DFT results

Zr5Ti5Ge6 in Amm2 / HSE06 hybrid DFT / density of states within about 0.4 eV of the Fermi energy: 0.402 states/eV per atom
BaMg2Ge2, (100) film, about 9 Å thick, with Cd for the outermost Mg / HSE06 hybrid DFT / calculated energy band gap: 0.00 eV
wolframite-type ScTaO4, Ni_{Ta} center, 1 of 4 replaced / r2SCAN+rVV10 / substitutional energy: 10.70 eV
orthorhombic Co2 Mo1 Nb1 Ta2 in Fmm2 / HSE06 hybrid DFT / atomic volume: 14.8 Å^3/atom
monoclinic Ga2 S2 Te1(010) surface in Cc, 10.4 Å thick film / DFT-LDA (remark: doubtful: it includes the strain energy of another functional's geometry) / surface energy γ: 0.65 J/m2
hexagonal Ge1 Mg2(10-10) surface in P-62m, 6.2 Å thick film / HSE12 / calculated energy band gap: 0.00 eV; vs experimental value: bulk Ge1 Mg2 (antifluorite, Fm-3m): band gap = 0.54 eV (298 K)
tetragonal Ge1 S1 Y1(101) surface in P4/nmm, 10.3 Å thick film / r2SCAN+D3(BJ) / electron work function: 4.36 eV
tetragonal Ca1 La1 S2(110) surface in P4/mmm, 8.6 Å thick film / HSE06 hybrid DFT (remark: doubtful) / density of states within about 0.2 eV of the Fermi energy: 0.276 states/eV per atom
monoclinic Ge3 S2 Sn1 Te2 in Pm, Sb_{Ge} center (next to 1 S), 1 of 12 replaced / MS-PBEl (remark: doubtful: it includes the strain energy of another functional's geometry) / substitutional energy: 0.63 eV
tetragonal O6 Sr2 W1 Zn1(100) surface in I4/m, 11.1 Å thick film / HSE12s / E_vac − E_CBM: 2.61 eV
tetragonal Ru1 Zn3(100) surface in I4/mmm, 3.7 Å thick film / DFT (PBEsol) / density of states within about 0.2 eV of the Fermi energy: 0.704 states/eV per atom
orthorhombic Ba1 Ge1 Ni1 in Pnma, In_{Ge} center, 1 of 8 replaced / SevenNet-0 (machine-learned potential) / substitutional energy: 0.81 eV
trigonal Cl3 Co1 in P-31m, two-dimensional structure, 1-layer-thick film / r2SCAN+rVV10 / cleaving energy: 0.21 J/m2
hexagonal In3 Ir2 Mg3 Pd1(10-10) surface in P-62m, 13.3 Å thick film / r2SCAN+SOC / density of states within about 0.2 eV of the Fermi energy: 0.428 states/eV per atom
monoclinic Mo3 S2 Se6 Ti1 in Cm, Bi_{S} center (next to 1 Mo and 2 Ti), 1 of 4 replaced / DFT (PBEsol) / density of states within about 0.4 eV of the Fermi energy: 0.319 states/eV per atom
orthorhombic Ir2 Si1 in Pnma / v2-sregTM / density of states within about 0.4 eV of the Fermi energy: 0.478 states/eV per atom